Simulation summary

Crystal & Symmetry & System & Theory & Remark & Density of states within about 0.2 eV of the Fermi energy [states/eV per atom] \\
\hline
tetragonal YCo$_2$Si$_2$(100) surface & I4/mmm & 7.7 Å film & MS-B86bl & - & 0.758 \\
tetragonal BaAl$_2$Ge$_2$ & I4/mmm & - & r²SCAN & - & 0.184 \\
WMo & P4/nmm & - & DFT-LDA & - & 0.559 \\
tetragonal Sc$_4$NiCu$_3$(110) surface & P4/mmm & 6.7 Å film & r²SCAN & - & 0.832 \\
RhIr2Te6 & C2/m & (110) surface, 7.9 Å film & r²SCAN+D3(BJ) & - & 0.607 \\
hexagonal Ca$_3$IrAl$_3$Si$_2$(10$\bar{1}$0) surface & P$\bar{6}$2m & 17.8 Å film & rMS-RPBEl & - & 0.591 \\
tetragonal Pd$_8$Cu(110) surface & I4/mmm & 17.3 Å film & HISS & - & 0.755 \\
orthorhombic Zr$_2$Co$_2$Al(010) surface & Immm & 7.8 Å film & r²SCAN & - & 0.659 \\
tetragonal CeC$_2$(110) surface & - & 7.9 Å film & GGA-PBEsol & doubtful: the average over energy may be far from the value at the Fermi level itself, and can even change the other way & 1.761 \\
monoclinic Ta$_4$In & C2/m & - & r²SCAN & - & 0.855 \\
TaIr2 & Cmmm & (010) surface, 6.0 Å film & GGA-PBEsol & - & 1.012 \\
monoclinic Au$_3$Ag$_7$ & C2/m & - & DFT-LDA & - & 0.272 \\
orthorhombic CaCoGa$_4$(001) surface & Pmma & 6.8 Å film & GGA-PBEsol & - & 0.860 \\
rock-salt ScAs & Fm-3m & - & r²SCAN+SOC & - & 0.109 \\
Ti$_3$Nb$_3$GeSi$_2$ & - & thin (10$\bar{1}$0)-oriented layer, about 12 Å thick (on the ordered crystal's own axes) & optB88-vdW & - & 0.871 \\
tetragonal Mg$_7$Sn(100) surface & I4/mmm & 11.2 Å film & optB88-vdW & doubtful & 0.473 \\